Computed values

monoclinic Ba₂SrTcO₆ in P2₁/c, #14 by r2SCAN meta-GGA -> mean Bader charge (Ba) 1.59 e, mean Bader charge (Sr) 1.57 e, mean Bader charge (Tc) 2.56 e, mean Bader charge (O) -1.22 e
LiDyP4O12 in C2/c by r2SCAN shifted to the HSE06 gap (remark: 4f levels left out) -> onset of direct absorption at 1 per μm 8.63 eV, computed onset above band gap 0.53 eV, onset of direct absorption at 10 per μm 9.02 eV, direct absorption at 589 nm 0.00 per μm, efficiency of an ideal solar cell 0.5 μm thick by direct absorption 0.0 %
tetragonal C₁₀H₆Cl₆HgN₂ in P4̄b2, #117 by r2SCAN+rVV10 shifted to the HSE06 gap -> onset of direct absorption at 1 per μm 4.39 eV, computed onset above band gap 0.25 eV, onset of direct absorption at 10 per μm 5.01 eV, direct absorption at 589 nm 0.00 per μm, efficiency of an ideal solar cell 0.5 μm thick by direct absorption 0.0 %
monoclinic AuRhSe₄ in C2/m, #12 by r2SCAN meta-GGA -> permittivity at 633 nm (ε1) 2.4, permittivity at 633 nm (ε2) 28
rhombohedral CsCmS₂ in R3̄m, #166 by r2SCAN+rVV10 -> band centre from the valence band top (filled shells, S 3p) -1.55 eV
rhombohedral Y₃TiNi₈ in R3m, #160 by r2SCAN meta-GGA -> bulk modulus 139 GPa
monoclinic YbSiF₇ in P2₁, #4 by r2SCAN meta-GGA -> nearest neighbours (Si–F) 1.68 Å, nearest neighbours (Yb–F) 2.12 Å
rhombohedral TiMn₄Co₁₀Ga₅ in R3̄m, #166 by r2SCAN meta-GGA -> states at the Fermi level 0.43 per eV per atom